Within r²SCAN, a (10-1)-oriented ScGaTi$_{2}$Sn$_{2}$Nb$_{2}$O$_{16}$ surface (P2) (remark: perhaps lowered by a distortion) is found to have a surface energy of 1.31 J/m².
Within r²SCAN, a (10-11)-oriented Rh$_{3}$Sn$_{2}$Si surface (P-62m) is found to have a surface energy of 1.23 J/m².
Within r²SCAN, the (0001) surface of Sc2Se3 (R-3c) is found to have a surface energy of 0.13 J/m².
Within r²SCAN, a (110)-oriented ScTiSbO$_{6}$ surface (P4$_{2}$nm) is found to have a surface energy of 0.97 J/m².